Computed values

ωB97M-V/SMD//B3LYP-D4 with no outer waters predicts that the aqueous half-reaction [Sb(OH)5(H2O)] + 2 H⁺ + 2 e⁻ ⇌ [Sb(OH)3] + 3 H2O (remark: this method missed its lab check; the method's mean absolute error on like measurements is 0.49 V) has an E° vs SHE of 0.81 V.
r2SCAN+rVV10//rev-vdW-DF2 predicts that Si-terminated Mo₅Si₃(110) with an adlayer of P atoms (1.01 nm² cell) (remark: not checked against measurements) has an integral formation energy per adsorbate at 1.0 nm⁻², PH₃(g)/H₂(g) references of -1.36 eV, an integral formation energy per adsorbate at 4.0 nm⁻², PH₃(g)/H₂(g) references of -1.28 eV, an integral formation energy per adsorbate at 6.0 nm⁻², PH₃(g)/H₂(g) references of -1.13 eV, an integral formation energy per adsorbate at 8.0 nm⁻², PH₃(g)/H₂(g) references of -0.86 eV, an integral formation energy per adsorbate at 11.9 nm⁻², PH₃(g)/H₂(g) references of -0.53 eV and an integral formation energy per adsorbate at 13.9 nm⁻², PH₃(g)/H₂(g) references of -0.45 eV.
PBEsol + Boltzmann transport gives CsCl-type LuPd (Pm-3m, no. 221) (remark: the same calculation in r2SCAN missed its lab check; the phonons aren't converged) an electron mean free path λ at 295 K, from the ρλ product and the phonon-limited resistivity of 10.5 nm and a current-weighted average mean free path of electrons at 295 K of 10.9 nm.
LAK on r2SCAN geometries gives an O atom (bonded to 3 In and 1 Zn; 3.97 Å from the defect) at interstitial H (charge -1; as a hydroxyl; nearest metals Zn at 2.2 Å, In at 2.4 Å, In at 2.6 Å, In at 2.7 Å and Ga at 3.0 Å) in amorphous indium gallium zinc oxide with an atomic ratio of In:Ga:Zn = 3:1:2 (remark: such values missed their lab check; a learned potential made the glass; metals trap two of the electrons, and in HSE06 such forms are almost never as stable as charge +1; the sign means little, as η is near 1) a C_Q(¹⁷O) of 1.71 MHz.
rev-vdW-DF2//r2SCAN+rVV10 gives the reaction MoCl5 → MoCl4* + Cl* at a full inhibitor layer of butylphosphonic acid (bound by BuPO3H2 → PC4H10O3* + ½ H2; 5.4 per nm²) on bare Cu(111) (1.48 nm² cell) (remark: not checked against measurements; the inhibitors move aside, over an unknown barrier) a ΔE, separated reactants → adsorbed products of 1.59 eV.
a collision-limit estimate on r2SCAN-D4//PBE0-D3(BJ) predicts that the gas-phase reaction Ti(tBu)Cl3 → TiCl3 + tBu (remark: not checked against measurements) has a log10(k∞,max/s⁻¹) at 200 °C of -1.3, a log10(k∞,max/s⁻¹) at 300 °C of 2.3 and a log10(k∞,max/s⁻¹) at 400 °C of 4.9.
ωB97M-V//ωB97X-D3(BJ) gives the gas-phase ion-pair formation e⁻ + RhMeCl → RhMe⁺ + Cl⁻ + e⁻ (remark: not checked against measurements) a minimum energy thermochemically required for the reaction at 0 K of 7.44 eV.
PBEsol ΔSCF on r2SCAN+rVV10 geometries gives a surface Ni atom (bonded to 6 Al and 3 Ni, and to Mo of the adsorbate; 0.3 Å below the adsorbate-free surface's top heavy atom) beside intact adsorbed MoF6 on bare NiAl(110) (coverage 1.08 per nm²) (remark: its lab check passed, but had no case like this; partly dissociated, with a bond stretched by over 18%) a Ni 2p3/2 BE (vs. E_F, one-point calibration to experiment) of 852.91 eV and a Ni 2p3/2 BE shift from the substrate signal of 0.04 eV.
transition-state theory on rev-vdW-DF2//r2SCAN+rVV10 gives the reaction HfCpCl3 → Hf(C5H5)Cl2* + Cl* (HfCpCl3 = trichloro(cyclopentadienyl)hafnium) on clean Mo(110) (1.12 nm² cell, gas at 10 Pa) (remark: this method missed its lab check on sticking probabilities; an upper limit; no saddle was found) a log10 of the probability of reaction per gas-surface collision at 250 °C of 0.0.
transition-state theory on HSE06-D3(BJ)//r2SCAN+rVV10 gives the reaction [CH2O3S]H* + RuO4 → [CH2O3S]ORuO2(OH)* at a full inhibitor layer of methanesulfonic acid (bound by MeSO3H + OH* → CH3SO3* + H2O; 0.7 per nm²) on methylated amorphous SiO2 (a model of SiOCH), with 2.8 Si-CH3 and 1.4 OH per nm² (1.45 nm² cell, gas at 10 Pa) (remark: not checked against measurements; an unconfirmed saddle; one patch of a glass that a learned potential made; the slab may have a lower form; with estimated vibrations) a decadic logarithm of the rate coefficient in s⁻¹ for reaction out of the adsorbed state at 250 °C of -3.2.
r2SCAN+rVV10 predicts that a free-standing (111) film of 5 cation layers cut from polar orthorhombic (Pca21) ZrO2 (polar axis c, at +3% biaxial strain, bare) (remark: not checked against measurements) has a d_1,2 (cation layers numbered from the P+ surface) of 2.828 angstrom, a d_2,3 (cation layers numbered from the P+ surface) of 2.882 angstrom, a d_3,4 (cation layers numbered from the P+ surface) of 2.862 angstrom and a d_4,5 (cation layers numbered from the P+ surface) of 2.831 angstrom.
scalar-relativistic CCSD(T) predicts that an isolated Na⁰–Sc⁰ atom pair (lowest electronic state found, classical scattering by the repulsive part of the potential, by centre-of-mass energy) (remark: not checked against measurements) has a momentum-transfer cross section at 100 eV of 2.92 Å², a momentum-transfer cross section at 300 eV of 1.49 Å², a momentum-transfer cross section at 1000 eV of 0.690 Å² and a momentum-transfer cross section at 3000 eV of 0.292 Å².
r²SCAN predicts that low-density a-InGaZnO₄ (4.75 g/cm³) with interstitial H (charge +1, as a hydroxyl whose O is bonded to Zn at 2.02 Å, Zn at 2.12 Å, In at 2.15 Å, with the next O 1.92 Å from H) (remark: a learned potential made the glass; this method's wavenumbers just missed their lab check) has a ν_O-H (harmonic) of 3486 cm-1, a r(O–H) of 0.978 angstrom and a Bader charge of H of 0.59 e.
PBEsol + Boltzmann transport predicts that hcp Ru(10-11) with a flat, clean surface (cut with its top layer 0.34 Å above the next, primitive surface cell) (remark: the same calculation in r2SCAN missed its lab check) has a diffusivity of surface scattering, 1 - p (0 if perfectly specular) of 0.517, a dρ/d(1/t) per surface in the thick-film limit, averaged over transport directions of 4.68 μΩ cm nm, a resistivity increase due to surface scattering times film thickness, per surface, for thick films carrying current along [1-210] of 4.02 μΩ cm nm, a resistivity increase due to surface scattering times film thickness, per surface, for thick films carrying current along [10-1-2] of 5.34 μΩ cm nm, a 1 - p, unrelaxed (0 for a specular surface) of 0.519 and a slope of film resistivity versus inverse thickness per surface, thick-film limit, if surface scattering were fully diffuse of 9.05 μΩ cm nm.
PBEsol ΔSCF on r2SCAN+rVV10 geometries gives a surface W atom (bonded to 10 W, and to Mo of the adsorbate; 0.1 Å below the adsorbate-free surface's top heavy atom) beside intact adsorbed MoO2Cl2 on clean W(110) (coverage 0.88 per nm²) (remark: its lab check passed, but had no case like this; partly dissociated, with a bond stretched by over 18%; at best metastable, as a reacted form is lower) a W 4f7/2 BE (vs. E_F, one-point calibration to experiment) of 30.79 eV and a W 4f7/2 BE shift from the substrate signal of -0.60 eV.
r²SCAN predicts that the 13 O atoms (those within 4 Å of the defect) at interstitial H (charge -1; as H on metal; nearest metals In at 1.8 Å, Ga at 2.4 Å, Zn at 2.6 Å, Zn at 2.7 Å and Ga at 3.3 Å) in amorphous indium gallium zinc oxide with an atomic ratio of In:Ga:Zn = 1:1:4 (remark: not checked against measurements; a learned potential made the glass; usually not the lowest form at this charge; without the cell's charged background, about 0.2 eV higher per unit of positive charge) has an average initial-state O 1s core-level binding energy shift relative to the same atoms in the defect-free structure of -0.16 eV.